{"formula": "cubic SrTiO3 (Pm-3m) with Ta on 3.7% of the Ti sites (6.2×10²⁰ cm⁻³)", "case": "periodic array of neutral dopants, at the undoped r2SCAN lattice, no spin-orbit coupling", "xc": "TASK on r2SCAN geometries", "remark": "not checked against measurements; forms that distort the whole host were lower", "ε_F − ε_c [eV]": 0.105}
{"formula": "cubic SrTiO3 (Pm-3m) with a 3.7% Nb fraction on the Ti sublattice (6.2×10²⁰ cm⁻³)", "case": "neutral dopants on a regular lattice, r2SCAN cell of the dopant-free crystal, SOC off", "xc": "TASK on r2SCAN geometries", "remark": "not checked against measurements; forms that distort the whole host were lower", "ε_F − ε_c [eV]": 0.106}
{"formula": "W-doped InGaZnO4 (R3m, 6.25% of Zn sites, 7.7×10²⁰ cm⁻³)", "case": "Ga and Zn on distinct layers, neutral supercell dopants, host r2SCAN lattice constants, 3m site symmetry, SOC neglected", "xc": "LAK on r2SCAN geometries", "remark": "not checked against measurements", "ε_F − ε_c [eV]": 1.372}
{"formula": "BAs (F-43m) with Te on 3.12% of the As sites (1.1×10²¹ cm⁻³)", "case": "periodic array of neutral dopants, at the undoped r2SCAN lattice, no spin-orbit coupling", "xc": "DFT (r2SCAN)", "remark": "not checked against measurements", "rigid-band E_F − E_CBM of the pure host at equal electron concentration [eV]": 0.301, "density of states at E_F with the host bands unperturbed and E_F shifted to give the same electron concentration [per eV per cm³]": 6.7e+21}
{"formula": "AlP (F-43m) with Si on 3.12% of the Al sites (7.6×10²⁰ cm⁻³)", "case": "periodic array of neutral dopants, at the undoped r2SCAN lattice, no spin-orbit coupling", "xc": "HSE06 on r2SCAN geometries", "remark": "not checked against measurements", "E_F − E_C (undoped host with the same number of electrons in jellium) [eV]": 0.369}
{"formula": "hexagonal wurtzite-phase CdS, space group P6₃mc (No. 186), with Al on 6.25% of the Cd sites (1.2×10^21 cm^-3)", "case": "periodic doping, neutral charge state, lattice vectors held at pristine r2SCAN+rVV10 values, SOC off", "xc": "LAK on r2SCAN geometries", "remark": "not checked against measurements", "rigid-band E_F − E_CBM of the pure host at equal electron concentration [eV]": 1.285, "density of states at E_F with the host bands unperturbed and E_F shifted to give the same electron concentration [per eV per cm³]": 2.3e+21}
{"formula": "3C-SiC (space group F-43m) doped with 1.5×10²¹ cm⁻³ Se occupying 3.12% of the Si sites", "case": "periodic doping, neutral charge state, lattice vectors held at pristine r2SCAN values, -43m symmetry at the dopant, SOC off", "xc": "DFT (r2SCAN)", "remark": "not checked against measurements; another form is close in energy, and other methods may prefer it", "E_F − E_C (undoped host with the same number of electrons in jellium) [eV]": 0.963}
{"formula": "3C-SiC (space group F-43m) doped with 1.5×10²¹ cm⁻³ O occupying 3.12% of the C sites", "case": "periodic doping, neutral charge state, lattice vectors held at pristine r2SCAN values, 3m symmetry at the dopant, SOC off", "xc": "TASK on r2SCAN geometries", "remark": "not checked against measurements; another form is close in energy, and other methods may prefer it", "E_F − E_C (undoped host with the same number of electrons in jellium) [eV]": 1.041}
{"formula": "Hf-substituted α-Ga2O3 (R-3c) ([Hf] = 1.3×10²¹ cm⁻³, 3.12% of Ga sites)", "case": "neutral dopants on a regular lattice, r2SCAN cell of the dopant-free crystal, SOC off", "xc": "DFT (r2SCAN)", "remark": "not checked against measurements", "E_F − E_C (undoped host with the same number of electrons in jellium) [eV]": 1.284}
{"formula": "BP (F-43m) at a substitutional Ge doping level of 6.7×10²⁰ cm⁻³ (B-site dopant fraction x = 1.56%)", "case": "neutral dopants on a regular lattice, r2SCAN cell of the dopant-free crystal, SOC off", "xc": "DFT (r2SCAN)", "remark": "not checked against measurements", "E_F − E_C (undoped host with the same number of electrons in jellium) [eV]": 0.193}
{"formula": "AlAs (F-43m) at a substitutional Si doping level of 3.4×10²⁰ cm⁻³ (Al-site dopant fraction x = 1.56%)", "case": "neutral dopants on a regular lattice, r2SCAN cell of the dopant-free crystal, SOC off", "xc": "TASK on r2SCAN geometries", "remark": "not checked against measurements", "E_F − E_C (undoped host with the same number of electrons in jellium) [eV]": 0.233}
{"formula": "iodine-doped c-ZnS (F-43m) (I on 6.25% of S sites, 1.6×10²¹ I atoms per cm³)", "case": "neutral dopants on a regular lattice, r2SCAN cell of the dopant-free crystal, SOC off", "xc": "LAK on r2SCAN geometries", "remark": "not checked against measurements", "rigid-band E_F − E_CBM of the pure host at equal electron concentration [eV]": 1.079, "density of states at E_F with the host bands unperturbed and E_F shifted to give the same electron concentration [per eV per cm³]": 8.2e+21}
{"formula": "Al_Cd-doped wurtzite CdSe (P63mc, 1.39% of Cd sites, 2.4×10²⁰ cm⁻³)", "case": "periodic doping, neutral charge state, lattice vectors held at pristine r2SCAN+rVV10 values, SOC off", "xc": "TASK on r2SCAN geometries", "remark": "not checked against measurements", "rigid-band E_F − E_CBM of the pure host at equal electron concentration [eV]": 0.683, "density of states at E_F with the host bands unperturbed and E_F shifted to give the same electron concentration [per eV per cm³]": 7.1e+20}
{"formula": "iodine-doped 2H-MoSe2 (P63/mmc) at a doping concentration of 2.0×10²¹ cm⁻³ (6.25% of Se sites)", "case": "bulk layered structure, periodically repeated neutral impurities, r2SCAN+rVV10 lattice of the pure host, spin-orbit coupling not included", "xc": "TASK on r2SCAN+rVV10 geometries", "remark": "not checked against measurements", "rigid-band E_F − E_CBM of the pure host at equal electron concentration [eV]": 0.162, "density of states at E_F with the host bands unperturbed and E_F shifted to give the same electron concentration [per eV per cm³]": 2e+22}
{"formula": "ZnO:Bi (P63mc, [Bi] = 2.6×10²¹ cm⁻³, 6.25% of Zn sites)", "case": "neutral dopants on a regular lattice, r2SCAN cell of the dopant-free crystal, SOC off", "xc": "DFT (r2SCAN)", "remark": "not checked against measurements; the Fermi level is uncertain", "ε_F − ε_c [eV]": 1.014}
{"formula": "F-substituted α-Ga2O3 (R-3c) ([F] = 1.3×10²¹ cm⁻³, 2.08% of O sites)", "case": "neutral dopants on a regular lattice, r2SCAN cell of the dopant-free crystal, SOC off", "xc": "DFT (r2SCAN)", "remark": "not checked against measurements", "ε_F − ε_c [eV]": 1.273}
{"formula": "AlP (F-43m) at a substitutional Si doping level of 3.8×10²⁰ cm⁻³ (Al-site dopant fraction x = 1.56%)", "case": "neutral dopants on a regular lattice, r2SCAN cell of the dopant-free crystal, SOC off", "xc": "TASK on r2SCAN geometries", "remark": "not checked against measurements", "E_F − E_C (undoped host with the same number of electrons in jellium) [eV]": 0.247}
{"formula": "Mo-doped In2O3 (Ia-3, 9.5×10²⁰ cm⁻³, 3.12% of In sites substituted)", "case": "neutral dopant in a periodic supercell, site coordinated by 6 O, undoped r2SCAN lattice parameters, site symmetry -3, without SOC", "xc": "DFT (r2SCAN)", "remark": "not checked against measurements; another form is close in energy, and other methods may prefer it; dopant states pin the Fermi level, so the carrier count is an estimate", "rigid-band E_F − E_CBM of the pure host at equal electron concentration [eV]": 0.537, "density of states at E_F with the host bands unperturbed and E_F shifted to give the same electron concentration [per eV per cm³]": 6.9e+20}
{"formula": "MgZnO2 (Pmc21) with 12.5% of the Mg sites occupied by Ce (2.6×10²¹ cm⁻³)", "case": "ordered alloy phase, periodic dopants in the neutral charge state, undoped r2SCAN lattice vectors, spin-orbit effects omitted", "xc": "DFT (r2SCAN)", "remark": "not checked against measurements", "rigid-band E_F − E_CBM of the pure host at equal electron concentration [eV]": 1.563, "density of states at E_F with the host bands unperturbed and E_F shifted to give the same electron concentration [per eV per cm³]": 3.4e+21}
{"formula": "In_Cd-doped wurtzite CdSe (P63mc, 1.39% of Cd sites, 2.4×10²⁰ cm⁻³)", "case": "periodic doping, neutral charge state, lattice vectors held at pristine r2SCAN+rVV10 values, SOC off", "xc": "TASK on r2SCAN geometries", "remark": "not checked against measurements", "ε_F − ε_c [eV]": 0.633}
{"formula": "Zn2SnO4 (P4122) with Ta replacing 25% of the Sn atoms, i.e. 3.1×10²¹ Ta atoms per cm³", "case": "neutral dopants on a regular lattice, r2SCAN cell of the dopant-free crystal, SOC off", "xc": "DFT (r2SCAN)", "remark": "not checked against measurements", "E_F − E_C (undoped host with the same number of electrons in jellium) [eV]": 1.935}
{"formula": "Sn-substituted α-Ga2O3 (R-3c) ([Sn] = 2.6×10²¹ cm⁻³, 6.25% of Ga sites)", "case": "neutral dopants on a regular lattice, r2SCAN cell of the dopant-free crystal, SOC off", "xc": "LAK on r2SCAN geometries", "remark": "not checked against measurements", "ε_F − ε_c [eV]": 1.695}
{"formula": "InSb (F-43m) with Si on 6.25% of the In sites (9.0×10²⁰ cm⁻³)", "case": "periodic array of neutral dopants, at the undoped r2SCAN+rVV10 lattice, no spin-orbit coupling", "xc": "HSE06 on r2SCAN geometries", "remark": "not checked against measurements; the sampled k-points may miss some valleys", "E_F − E_C (undoped host with the same number of electrons in jellium) [eV]": 1.131}
{"formula": "Re-doped In2O3 (Ia-3, 9.5×10²⁰ cm⁻³, 3.12% of In sites substituted)", "case": "neutral dopant in a periodic supercell, site coordinated by 6 O, undoped r2SCAN lattice parameters, site symmetry -3, without SOC", "xc": "DFT (r2SCAN)", "remark": "not checked against measurements", "E_F − E_C (undoped host with the same number of electrons in jellium) [eV]": 1.212}
{"formula": "lanthanum-doped c-SrTiO3 (Pm-3m) (La on 6.25% of Sr sites, 1.0×10²¹ La atoms per cm³)", "case": "neutral dopants on a regular lattice, r2SCAN cell of the dopant-free crystal, SOC off", "xc": "DFT (r2SCAN)", "remark": "not checked against measurements; forms that distort the whole host were lower", "rigid-band E_F − E_CBM of the pure host at equal electron concentration [eV]": 0.151, "density of states at E_F with the host bands unperturbed and E_F shifted to give the same electron concentration [per eV per cm³]": 1.3e+22}
{"formula": "Zn2SnO4 (P4122) with H replacing 3.12% of the O atoms, i.e. 1.5×10²¹ H atoms per cm³", "case": "q = 0 dopants repeated periodically, site bonded to 3 Zn and 1 Sn, r2SCAN lattice constants of the undoped host, site point group 1, spin-orbit omitted", "xc": "HSE06 on r2SCAN geometries", "remark": "not checked against measurements; the Fermi level is uncertain", "ε_F − ε_c [eV]": 1.113}
{"formula": "Ti-doped In2O3 (Ia-3, 4.8×10²⁰ cm⁻³, 1.56% of In sites substituted)", "case": "neutral dopant in a periodic supercell, site coordinated by 6 O, undoped r2SCAN lattice parameters, site symmetry 2, without SOC", "xc": "DFT (r2SCAN)", "remark": "not checked against measurements; another form is close in energy, and other methods may prefer it", "rigid-band E_F − E_CBM of the pure host at equal electron concentration [eV]": 0.845, "density of states at E_F with the host bands unperturbed and E_F shifted to give the same electron concentration [per eV per cm³]": 1.1e+21}
{"formula": "InN (space group P6_3mc) doped with 4.5×10²⁰ cm⁻³ of S replacing 1.39% of the N atoms", "case": "neutral dopants on a regular lattice, r2SCAN cell of the dopant-free crystal, SOC off", "xc": "TASK on r2SCAN geometries", "remark": "not checked against measurements", "E_F − E_C (undoped host with the same number of electrons in jellium) [eV]": 1.181}
{"formula": "ZnO (space group P6_3mc) doped with 5.9×10²⁰ cm⁻³ of H replacing 1.39% of the O atoms", "case": "neutral dopants on a regular lattice, r2SCAN cell of the dopant-free crystal, SOC off", "xc": "LAK on r2SCAN geometries", "remark": "not checked against measurements", "rigid-band E_F − E_CBM of the pure host at equal electron concentration [eV]": 0.835, "density of states at E_F with the host bands unperturbed and E_F shifted to give the same electron concentration [per eV per cm³]": 1.4e+21}
{"formula": "Zn2SnO4 (P4122) with Hf on 6.25% of the Zn sites (1.5×10²¹ cm⁻³)", "case": "periodic array of neutral dopants, site beside 6 O, at the undoped r2SCAN lattice, site symmetry 2, no spin-orbit coupling", "xc": "HSE06 on r2SCAN geometries", "remark": "not checked against measurements; another form is close in energy, and other methods may prefer it", "ε_F − ε_c [eV]": 1.974}
{"formula": "α-Ga2O3 (R-3c) with F on 4.17% of the O sites (2.6×10²¹ cm⁻³)", "case": "periodic array of neutral dopants, at the undoped r2SCAN lattice, no spin-orbit coupling", "xc": "TASK on r2SCAN geometries", "remark": "not checked against measurements", "ε_F − ε_c [eV]": 1.721}
{"formula": "heavily doped InGaZnO4 (R3m) in which 1.4×10²¹ boron atoms per cm³ replace 11.1% of the zinc atoms", "case": "ordered uncharged dopants of point symmetry m, crystal with separate gallium and zinc layers, r2SCAN-optimized lattice of the undoped material, spin-orbit effects ignored", "xc": "TASK on r2SCAN geometries", "remark": "not checked against measurements; another form is close in energy, and other methods may prefer it", "ε_F − ε_c [eV]": 1.237}